alpha-quartz silicon(IV) oxide, Ir_Si center, charge -1, spin 1, about C2 symmetry, nucleus: O with 2 Si at 1.60 to 1.62 Å, 4.34 Å from the atom with the most spin, mean of 2 alike
functional: r2SCAN on HSE06 geometries
quadrupole coupling eQVzz/h of ¹⁷O: -4.72 MHz
net spin on the atom (in its Voronoi cell): 0.004 electrons

beta-gallium sesquioxide (space group C2/m, No. 12), Rh_Ga center, charge +2, spin 1, on the Ga site with 6 O at a mean 2.00 Å, about Cs symmetry, nucleus: O with 1 Rh at 1.91 Å and 2 Ga at 1.91 Å, 1.91 Å from the atom with the most spin
functional: PBEsol on HSE06 geometries
remark: the sign means little, as η is near 1
quadrupole coupling eQVzz/h of ¹⁷O: 4.68 MHz